Calculated properties

formula  space group  case  functional  remark  result
tetragonal Ag1 Au7 Ga2 Sb2  No. 139  neutral Au vacancy (12-fold site), 24-atom cell  r2SCAN+SOC  -  average DOS within approximately ±0.4 eV of the Fermi level 0.399 states/eV per atom
monoclinic Al1 In4 P2 Sb3  No. 5  (100) surface, 19.5 Å film  r2SCAN  -  surface energy γ 0.74 J m-2
ScTi5Co6  Immm  (001) surface, 18.9 Å film  PBEsol  -  net magnetization 0.12 μB/atom
orthorhombic N5 Ti3 Zr2  No. 71  -  PET-OMat-S (machine-learned potential)  -  lowest optical-branch frequency at the BZ center (negative for an imaginary mode) 117.9 cm-1
A15 Nb3Ge  -  Ta substituting for Ge, 1 in 8  PBEsol  -  average DOS within approximately ±0.4 eV of the Fermi level 0.954 states/eV per atom
tetragonal Al2 Ca1 Rh2  No. 129  neutral Rh vacancy (5-fold site), 30-atom cell  PBEsol  -  average DOS within approximately ±0.4 eV of the Fermi level 0.401 states/eV per atom
tetragonal Ga3 In1 Mg4 Sr2  No. 115  neutral In-on-Ga antisite (4-fold site), 30-atom cell  r2SCAN  -  mean outward NN displacement Δr around the defect 0.114 Å; largest atomic shift in the host crystal 0.121 Å
tetragonal Pb1 Yb1  No. 123  (110) surface, 12.5 Å film  r2SCAN+SOC  doubtful  workfunction 3.34 eV
tetragonal Rh1 Ti2 W1  No. 123  -  PBEsol  without LO-TO splitting  maximum zone-center phonon frequency (no LO-TO splitting) 322 cm-1
In3Se4  R-3m  Sb substituting for In (6-fold site), 1 in 12  LDA  -  average DOS within approximately ±0.4 eV of the Fermi level 0.260 states/eV per atom
monoclinic As5 Ga1 In4  No. 8  neutral In vacancy (site 4 of 4), 30-atom cell  r2SCAN0  doubtful  total magnetization of the cell 3 μB
orthorhombic C1 Te1 Y3  No. 63  (110) surface, 14.6 Å film  HISS  -  average DOS within approximately ±0.2 eV of the Fermi level 0.506 states/eV per atom